r²SCAN predicts that Al$_{2}$CaGa$_{2}$Sc (space group P$\bar{3}$m1) has a field gradient Vzz (Al) of 2.36 ×10²¹ V/m², a field gradient's asymmetry (Al) of 0.00, a quadrupole coupling size (Al) of 8.35 MHz and a highest NQR line (Al) of 2.51 MHz.
r²SCAN predicts that Ca$_{3}$Pd$_{7}$Zn$_{2}$ (space group R$\bar{3}$m) has a mean interband ε2 from 800 to 2500 nm of 38.
r2SCAN+U gives Mn$_{3}$O$_{8}$Sr$_{2}$ (space group C2/m) a bulk over shear modulus of 2.46, a longitudinal sound speed of 6.57 km/s, a transverse sound speed of 3.37 km/s, a mean sound speed of 3.78 km/s, a Debye temperature of 485 K and a minimum lattice thermal conductivity of 1.4 W/(m K).
r²SCAN predicts that MnPdGe (space group Pnma) has a largest spin moment within a sphere of 3.95 μB and a best other order less best altermagnet of -49 meV per magnetic atom.
r2SCAN+rVV10 gives the 57Fe Mössbauer effect in C$_{32}$H$_{30}$Fe$_{2}$N$_{4}$O$_{2}$ (space group P$\bar{1}$) an isomer shift against α-iron (Fe) of 0.41 mm/s, a quadrupole splitting (Fe) of 1.91 mm/s, a field gradient Vzz (Fe) of 11.5 ×10²¹ V/m² and a field gradient's asymmetry (Fe) of 0.04.
HSE gives C$_{10}$H$_{17}$N$_{7}$O$_{2}$ (space group P$\bar{1}$) a calculated least direct gap of 2.93 eV and a calculated band gap with spin-orbit coupling of 2.91 eV.
r²SCAN predicts that CuO$_{8}$P$_{2}$Sb (space group P2$_{1}$/m) has a magnetic moment of 0.00 μB per atom.
r²SCAN gives Sr2Pt4CuP3 (space group P-4m2) a states at Fermi level with spin-orbit coupling of 0.40 per eV per atom.
r2SCAN+U+rVV10 gives Cl$_{8}$MnPb$_{2}$Sn (space group P2/m) a sizes of spin moments (with spin-orbit coupling, Mn) of 4.50 μB.
r²SCAN predicts that Ba2YCu3O7 (space group Pmmm) has an elastic constant (C44) of 58.0 GPa, an elastic constant (C55) of 47.2 GPa and an elastic constant (C66) of 97.1 GPa.
r2SCAN+rVV10 gives KTl2GaI4 (space group P2/m) a quadrupole coupling size (Ga) of 0.779 MHz and a highest NQR line (Ga) of 0.389 MHz.
r²SCAN gives Na7Al(CO3)2(HCO3)2F4 (space group P-1) a distance to the next valence band of 0.00 eV.
HSE predicts that LiMnInCl6 (space group P42nm) has a calculated least direct gap of 4.03 eV.
r²SCAN predicts that ClHoO$_{3}$Te (space group Pnma) has a field gradient Vzz (Te) of -46.8 ×10²¹ V/m², a field gradient's asymmetry (Te) of 0.29, a field gradient Vzz (Cl) of 4.27 ×10²¹ V/m², a field gradient's asymmetry (Cl) of 0.10, a quadrupole coupling size (Cl) of 8.43 MHz and a highest NQR line (Cl) of 4.22 MHz.
r2SCAN+rVV10 gives Ca4BiAs2 (space group I-42d) a permittivity at 633 nm (ε1) of 6.4 and a permittivity at 633 nm (ε2) of 0.58.
r2SCAN+rVV10 gives Ba3Cu2As4 (space group C2/m) a mean Bader charge (Ba) of 1.31 e, a mean Bader charge (Cu) of -0.05 e and a mean Bader charge (As) of -0.96 e.